First-principles data

Ag2HgSiS4 (I-42m)
functional: r2SCAN+D3(BJ)-ATM+SOC
formation energy: -0.47 eV per atom

tetragonal Zn₄SSeTe₂ (I4̄2m)
functional: MS2
remark: doubtful: it includes the strain energy of another functional's geometry
formation energy: -0.52 eV per atom

monoclinic CsRb₃Au₂HCl (Pm)
functional: HSE06
formation energy: -0.65 eV per atom

Cd2SnGeAs4 (I-42m)
functional: LDA
formation energy: -0.03 eV per atom

monoclinic Y₄ScAlN₆ (C2/m)
functional: r2SCAN
formation energy: -1.74 eV per atom

hexagonal TaP₂ (P6/mmm)
functional: LDA
formation energy: 0.14 eV per atom

tetragonal Ti₄Mn (I4/m)
functional: r2SCAN+rVV10
formation energy: -0.07 eV per atom

rhombohedral PbGe₄SSe₄ (R3m)
functional: HSE06
formation energy: -0.24 eV per atom